CaLa2O6Pb (space group R-3) by N12 -> formation energy -2.6 eV/atom
Ag3Pt4 (space group R3) by DFT-PBEsol -> formation energy 0.0 eV/atom
Pt3Ni4 (space group Immm), spins ferromagnetic by DFT-PBEsol -> formation energy -0.1 eV/atom
SiZn2 (space group Fm-3m) by TM -> formation energy 0.1 eV/atom
Fe3Ni (space group Cmmm) by DFT-r2SCAN -> formation energy 0.0 eV/atom
Ba2LaO6Ta (space group C2/m) by DFT-HSE06 -> formation energy -3.2 eV/atom
ordered TiGe0.4Si0.6 (space group P2/m) by MACE-MPA-0 (machine-learned potential) -> formation energy -0.5 eV/atom
C12H16Cl2AgN4O2 (space group P-1) by HSE06+D3(BJ) (remark: doubtful: a missing or small moment may come from starting with too little spin, or none) -> formation energy -0.2 eV/atom